We ran HSE06+D3(BJ) on C20H12N4S4 in No. 15 (under 1 GPa pressure) and found that its calculated bandgap energy is 1.82 eV.
We ran r2SCAN+D3(BJ) on Hf4SnS9Se in P3m1 (at 4 GPa) and found that its electron effective mass m* is 0.53 mₑ.
We ran PBEsol+DMFT on MnCo2Al5 in No. 139 and found that its maximum PM-phase persistent d-shell moment is 1.971 μB and its highest instantaneous on-site magnetic moment of the d electrons is 2.568 μB.
We ran LDA+U on ScCr2AlO6 in R3 (+0.8% uniaxial strain along [0001]) and found that its average volume per atom is 9.6 Å³/atom.
When Co2PtNi in Pmma is calculated with GGA-PBEsol, the electronic density of states near the Fermi level (within about 0.2 eV) is 1.095 states/eV per atom, the spin polarisation in the vicinity of the Fermi level is -51.88 % and the maximum local spin moment is 1.718 μB.
When Sn3Nb2SSe9 in No. 156 is calculated with TM (remark: doubtful: it includes the strain energy of another functional's geometry), the E_form is -0.59 eV/atom.
We ran r2SCAN-L on HfNbSi2C4 in P3m1 and found that its reflectance (589 nm) is 32.10 %, its index of refraction at 589 nm is 3.223, its extinction coefficient κ (λ = 589 nm) is 1.074, its index of refraction at 193 nm is 2.395 and its extinction coefficient κ (λ = 193 nm) is 2.428.
When Sn3Si2 in No. 166 (+2% (0001) biaxial strain) is calculated with HSE, the electronic density of states near the Fermi level (within about 0.2 eV) is 0.023 states/eV per atom.